First-principles data

## In-Ga-Zn oxide (amorphous, 5:1:6 metal atomic ratio), Zn atom (bonded to 4 O; 3.76 Å from the defect) at interstitial H (charge -1; as H on metal; nearest metals Zn at 1.7 Å, In at 1.9 Å, Zn at 2.2 Å, Zn at 3.3 Å and Zn at 3.3 Å)
LAK on r2SCAN geometries results
remark: such values missed their lab check; a learned potential made the glass; usually not the lowest form at this charge
zinc-67 quadrupolar coupling C_Q: 14.8 MHz

## surface reaction HCOOH* → COOH* + H* over Ir(211) in the presence of 1.6 adsorbed acac groups per nm², 1.82 nm² cell, acac: acetylacetonate
RPBE//rev-vdW-DF2 results
remark: the layer has a lower arrangement that the search missed; counts from the reactant's rearranged layer; the top may be too high, as its layer is in a higher form than the reactant's; the search may have missed a lower arrangement of the layer; the clean surface's cell may differ in width; the clean surface's value is doubtful
transition-state destabilisation relative to the clean surface, both energies referenced to the gas (positive = less stable): 0.28 eV

## low-cristobalite SiO2(101) (single-silanol coverage: 4.9 nm⁻²), band of the symmetric C-H stretch of CH3 bonded to Si (3 modes per cell) at the reacting site before the step O-SiMe3* + SiH2Cl2 → O-SiH2Cl* + SiMe3Cl (earlier: SiMe3(NMe2) binds at O-H and loses NMe2 as HNMe2), simulation cell of 1.6 nm²
PBEsol results
d_avg of the bonds involved in the stretching mode: 1.104 Å

## β-Ga2O3 (C2/m), W on Ga's site, octahedral Ga site, charge +2, 1 unpaired electron, no free-carrier scattering, averaged over directions
r2SCAN + T-matrix and Boltzmann transport results
remark: this method missed its lab check on dopants that give free carriers; the defect's scattering is probably a little low; leaves out scattering by the defect's spin or reorientation
κ_lat(300 K) at a defect concentration of 1×10¹⁷ cm⁻³: 18.7 W/(m K)
lattice thermal conductivity at room temperature for a defect concentration of 1 × 10¹⁸ cm⁻³: 18.7 W/(m K)
300 K lattice thermal conductivity at a defect density of 1E19 cm-3: 18.0 W/(m K)
κ_L at room temperature with 1 × 10²⁰ defects/cm³: 14.4 W/(m K)
lattice thermal conductivity at room temperature for a defect concentration of 1 × 10²¹ cm⁻³: 7.65 W/(m K)

## bare GaAs(110), band of the Ga-N stretch of N bonded to two C and Ga (mixed with the motion of the slab's own bonds; skeletal bend at N bonded to two C and Ga; the lower in wavenumber of 2 such; one mode per cell) at the reacting site after the step SiMe3(NMe2) → SiMe3* + NMe2*, 1.4 nm² cell
rev-vdW-DF2 results
remark: not checked against measurements; the product may have lower forms
out-of-plane IR intensity per cell: 0.0 km/mol

## gaseous SCl2, name: sulfur dichloride
G0W0@ωB97X-D3(BJ)//ωB97X-D3(BJ) results
binding energy of occupied level 1, counted from the highest, with levels of like energy grouped: 9.6 eV
binding energy of occupied level 2, counted from the highest, with levels of like energy grouped: 12.3 eV
binding energy of occupied level 3, counted from the highest, with levels of like energy grouped: 12.7 eV
binding energy of occupied level 4, counted from the highest, with levels of like energy grouped: 14.3 eV
binding energy of occupied level 5, counted from the highest, with levels of like energy grouped: 14.9 eV
binding energy of occupied level 6, counted from the highest, with levels of like energy grouped: 15.9 eV

## adsorbate-free wurtzite-structure ZnO(10-10), ordered monolayer of the sulfonic acid C18H38O3S (R-SO3H → RSO3* + H*, R = octadecyl, H* on a surface anion), 2-molecule cell, 3.98 molecules/nm²
BEEF-vdW on rev-vdW-DF2 geometries results
remark: not checked against measurements
per-molecule reaction energy ΔE_r (from the uncoated surface and gaseous reactant, ΔE_r < 0 favorable): -3.60 eV

## adlayer of MoCp on Mo(110), A = 1.75 nm²
rev-vdW-DF2 results
remark: a lone adsorbate has a lower form
work function at a coverage of 0.6 per nm²: 4.57 eV
average net Bader charge on each adsorbate at 0.6 nm^-2: 0.08 e

## Fe_Ga centre near the interface of Al2O3-capped GaN(0001), 3.4 Å into the GaN from its (0001) gallium-face interface with Al2O3 (interface 1)
TASK results
remark: one site in one model
trap energy E_T − E_V for the 0/-1 transition, with respect to the GaN valence band: 2.98 eV

## AlN(10-10) with 1 ML NH2 atop surface Al and 1 ML H atop surface N (one per site), band of the rock of CH3 bonded to N (mixed with the rock of CH3 bonded to C; the higher in wavenumber of 2 such; 3 modes per cell) at the reacting site after the step N-H* + Hf(NEtMe)4 → N-Hf(NEtMe)3* + HNEtMe, simulation cell of 0.9 nm²
rev-vdW-DF2 results
remark: the product may have lower forms
harmonic vibrational frequency (intensity-weighted average): 1196 cm⁻¹

## Si2CN4 (Aea2), Au on C's site
HSE06 results
nearest-neighbor Au-N distance (charge state 0): 1.81 Å
Δr(Au) from the lattice site, q = 0: 0.48 Å
nearest-neighbor Au-N distance (charge state -1): 1.83 Å
Δr(Au) from the lattice site, q = -1: 0.60 Å
nearest-neighbor Au-N distance (charge state -2): 1.89 Å
Δr(Au) from the lattice site, q = -2: 0.57 Å

## AlH(CH3)2* → Al(CH3)2* + H* on Al/Ni-terminated NiAl(110) with 3.0 Me-amd per nm², 1.64 nm² cell, Me-amd: N,N'-dimethylacetamidinate
optB88-vdW//rev-vdW-DF2 results
remark: this method puts whole depositions too far uphill
reaction energy with each species adsorbed separately: -0.64 eV

## Al2Sc (Fd-3m, cubic), unsupported 2.4-nm-thick nanosheet with (111) faces, made, slab of 21 atomic layers cleaved to leave Al 1.64 Å above the underlying Sc plane on each face
r²SCAN results
remark: this method missed its lab check on elements' work functions
electron work function: 4.39 eV

## decomposition of chemisorbed or physisorbed CHCHCHCHCH to surface-bound CHCHCCHCH and H on Co/Si-terminated CoSi2(110)
RPBE//rev-vdW-DF2 results
remark: not checked against measurements
reaction energy with each species adsorbed separately: -0.50 eV

## HfZrO4 (Pc, monoclinic), vacancy–La complex (Vac(O)–La(Hf)), polar orthorhombic phase, Hf and Zr in alternate (001) planes, charge +2, spin 1/2, on the O site with 2 Hf and 1 Zr at a mean 2.11 Å, about C1 symmetry, nucleus: Zr with 7 O at 2.05 to 2.23 Å, 3.16 Å from the atom with the most spin
DD-PBE0 on HSE06 geometries results
remark: the defect's images may have set the spin's place; the isotropic part lacks core polarization
Zr-91 spin-dipolar hyperfine constant A_dip (A∥ = A_iso + 2A_dip): -0.33 MHz

## m-ZrO2, Nb–La complex (Nb(Zr)–La(Zr)), charge +1, spin 1/2, about C1 symmetry, nucleus: La with 7 O at 2.31 to 2.43 Å, part of the defect, 4.39 Å from the atom with the most spin
PBEsol on HSE06 geometries results
remark: a lower, rearranged state exists; the isotropic part lacks core polarization
¹³⁹La Fermi contact hyperfine coupling: 90.5 MHz
anisotropic ¹³⁹La hyperfine coupling constant b (A∥ = a + 2b): 44.1 MHz

## bare (0001)-oriented Ru, band of the bend of CH bonded to two C and Ru (the 5th highest in wavenumber of 6 such; one mode per cell) at the reacting site before the step C5H5* → C5H4* + H* (earlier: Cp is adsorbed alone), simulation cell of 1.0 nm²
r2SCAN+rVV10 results
remark: such values missed their lab check in r2SCAN+rVV10
harmonic frequency: 885 cm⁻¹

## HfO2 with the monoclinic P21/c structure, La acceptors on 6.25% of the cation sublattice, O-site vacancies (1.56%) providing charge compensation, epitaxial constraint: polar phase (001), biaxial strain 0%, orientation of lowest energy for this phase, 1 SQS, Hf30La2O63
r2SCAN+rVV10 results
remark: not checked against measurements
orientationally averaged static dielectric constant, clamped cell: 18.1
clamped out-of-plane static dielectric constant with the long axis normal to the film and the 2-fold axis in-plane: 15.6
⟨ε_∞⟩: 4.60
ε_min^S (static, smallest principal value): 15.2
intermediate principal low-frequency dielectric constant at constant strain, ionic plus electronic: 19.3
largest principal static dielectric constant at fixed strain: 19.7

## amorphous In-Ga-Zn oxide (In:Ga:Zn = 1:4:1), O atom (bonded to 1 In and 2 Ga; 3.50 Å from the defect) at interstitial H (charge -1; as a hydroxyl; nearest metals Ga at 2.4 Å, Ga at 2.5 Å, In at 2.5 Å, Ga at 3.3 Å and Ga at 3.5 Å)
r²SCAN results
remark: not checked against measurements; a learned potential made the glass; the structure isn't a minimum in HSE06; metals trap two of the electrons, and in HSE06 such forms are almost never as stable as charge +1; includes a lasting rearrangement of the glass; without the cell's charged background, about 0.2 eV higher per unit of positive charge; with the core hole its sign may differ
initial-state O 1s core-level binding energy shift relative to the O average in the defect-free film: 0.29 eV
O 1s binding energy shift without final-state effects, relative to the same atom in the absence of the defect: 0.14 eV

## amorphous In-Ga-Zn oxide (In:Ga:Zn = 3:2:1), O atom (bonded to 4 In; 3.36 Å from the defect) at interstitial H (charge +1; as a hydroxyl; nearest metals In at 2.5 Å, In at 2.5 Å, In at 2.6 Å, In at 3.1 Å and Ga at 3.3 Å)
HSE06 on r2SCAN geometries results
remark: such values missed their lab check; a learned potential made the glass
C_Q (e²qQ/h) of ¹⁷O: 2.31 MHz

## cubic BAs (F-43m), interstitial Au, with the pure elements as reservoirs
HSE06 results
remark: a lower state may be missing; not checked against measurements
ΔH_f (E_F = E_VBM + E_g/2): 7.38 eV
favoured charge state with the Fermi energy at the middle of the band gap: 1 e
formation energy at the VBM for charge state +1: 6.47 eV
formation energy at the VBM for charge state 0: 7.85 eV

## otherwise H-terminated Si(110), band of the bend of GeH bonded to three Si (2 modes per cell) at the reacting site before the step Cl* + H* → HCl(g) (at two top atoms that face each other across a trough (Ge-Cl and Ge-H)), simulation cell of 1.3 nm²
rev-vdW-DF2 results
harmonic vibrational frequency (intensity-weighted average): 558 cm⁻¹

## 4H-SiC (P63mc), Be on Si's site next to Cl on C's site, 4H polytype, charge 0, spin 1/2, on the hexagonal site of C and the quasi-cubic site of Si, about C1 symmetry, nucleus: C with 4 Si at 1.88 to 1.90 Å, 4.4 Å from the atom with the most spin
r2SCAN on HSE06 geometries results
net spin within the atom's Voronoi cell: 0.016 electrons

## reaction HF + Si(OH)2(OSiH3)(CH2NH2) → SiF(OH)2(CH2NH2) + SiH3(OH) in aqueous solution, undissociated solutes at 1 mol L⁻¹ in pure water, no explicit solvent molecules
DLPNO-CCSD(T)/CBS//B3LYP-D4 plus ωB97M-V/SMD solvation results
remark: checked against only a few measurements; the continuum hydrates HF too weakly
reaction free energy at 25 °C: -29.2 kJ mol⁻¹